Computed values

Compound	Symmetry	Case	Theory	Calculated band gap [eV]
In2Ga3P4Sb	R3m	-0.8% biaxial strain in the (0001) plane	SOGGA	0.00